DFT results

At the DFT (LDA) level, Y$_{2}$PdSn in No. 38 (at the lattice parameters of Y$_{2}$PdGe) shows an electronic density of states near the Fermi level (within about 0.2 eV) of 0.589 states/eV per atom and a mean carrier speed at the Fermi energy of 3.129 10⁵ m/s.

According to DFT (LDA), Co$_{2}$NbSi$_{2}$ in No. 139 (at the lattice parameters of Co$_{2}$HfSi$_{2}$) has an electronic density of states near the Fermi level (within about 0.2 eV) of 0.658 states/eV per atom.

At the N12 level, Hf$_{3}$TiIn in No. 44 (+3% uniaxial strain parallel to [100]) shows an electronic density of states near the Fermi level (within about 0.2 eV) of 1.346 states/eV per atom, an energy relative to the unstrained structure of 4.690 meV atom⁻¹ and a uniaxial normal stress (compression negative) of 1.993 GPa.

According to DFT-PBEsol, MgMnSn in No. 129 has an electronic density of states near the Fermi level (within about 0.2 eV) of 0.697 states/eV per atom, a spin polarization around the Fermi energy of -27.74 %, a modulus of rigidity (Hill average) of 29.97 GPa, an E$_{Hill}$ of 77.28 GPa, an elastic constant C$_{11}$ of 110.8 GPa and an elastic constant C$_{12}$ of 32.49 GPa.

According to OFR2, Ti$_{4}$SnN$_{2}$O in No. 187 has an electronic density of states near the Fermi level (within about 0.2 eV) of 0.533 states/eV per atom.

According to DFT-PBEsol, PbZnSnS$_{3}$ in No. 156 has an electronic density of states near the Fermi level (within about 0.2 eV) of 0.060 states/eV per atom.

At the DFT (LDA) level, Mo$_{3}$Co$_{2}$Ni in No. 187 (at the lattice parameters of Mo$_{3}$Ru$_{2}$Ni) shows an electronic density of states near the Fermi level (within about 0.2 eV) of 1.133 states/eV per atom, a spin polarization around the Fermi energy of -7.59 % and a largest on-site spin moment of 0.575 Bohr magnetons.

At the DFT-r2SCAN level, Nb$_{4}$ZnAlN$_{2}$ in No. 187 shows an electronic density of states near the Fermi level (within about 0.2 eV) of 0.615 states/eV per atom.